- Zn4CdSe2Te3 (space group R3m, #160): Stillinger-Weber (force field) (remark: without LO-TO splitting) maximum zone-center phonon frequency (no LO-TO splitting) 312 cm^-1
- Co5MnP (space group P4/mmm, #123): MACE-MPA-0 (machine-learned potential) lowest zone-center optical phonon frequency (negative if imaginary) 146.8 cm^-1
- CdZn3Mg2S2Se4 (space group P1, #1): GGA-PBEsol E_f -0.88 eV atom⁻¹
- Al6InP4Sb3 (space group Cm, #8): vdW-DF-C09 theoretical VBM–CBM gap 0.34 eV
- Ga2ZnCu2Se5 (space group Cm, #8): optPBE-vdW atomic volume 23.3 A^3/atom
- ordered Ta0.5Nb0.5Mo4 (space group Cmmm, #65), +1% (001) biaxial strain: BEEF-vdW (remark: doubtful) density of states N(E) averaged over approximately E_F ± 0.2 eV 0.515 states/eV per atom
- Lu2MgC2 (space group P-3m1, #164): PET-OMat-S (machine-learned potential) shear modulus (VRH average) 46.32 GPa, isotropic Young's modulus in the Voigt–Reuss–Hill (VRH) scheme 122.1 GPa, elastic modulus C11 182.2 GPa, elastic modulus C12 87.21 GPa, elastic modulus C13 74.42 GPa, elastic modulus C33 170.6 GPa
- NBrCl (space group P-1, #2): vdW-DF-cx atomic volume 24.2 A^3/atom
- TiTe2 (space group Cm): rVV10 density of states N(E) averaged over approximately E_F ± 0.4 eV 0.759 states/eV per atom
- W2RuPt (space group P4/mmm): PET-OMAD-S (machine-learned potential) atomic volume 14.8 A^3/atom
- AlAuS2 (space group P4_2/m, #84): MACE-MPA-0 (machine-learned potential) (remark: without LO-TO splitting) maximum zone-center phonon frequency (no LO-TO splitting) 447 cm^-1
- Al2Pt4ZrY (space group P-6m2, #187): r2SCAN meta-GGA e-ph resistivity at 300 K (I ∥ ab) 17.80 micro-ohm cm, ρ_ph(300 K) along c 47.72 micro-ohm cm, EPC constant λ 0.359, electron mean free path at 300 K 7.371 nm